1. amorphous Ga-Zn oxide (Ga:Zn = 5:1), Ga atom (bonded to 4 O; 2.28 Å from the defect) at an O vacancy holding one H (charge -1; as H on metal; the missing O was bonded to 3 Ga; nearest metals Ga at 1.5 Å, Ga at 1.5 Å, Ga at 1.8 Å, Ga at 3.3 Å and Ga at 3.5 Å): DFT-r2SCAN (remark: such values missed their lab check; a learned potential made the glass; metals trap two of the electrons) quadrupole coupling C_Q of ⁷¹Ga 13.5 MHz, field-gradient asymmetry η 0.84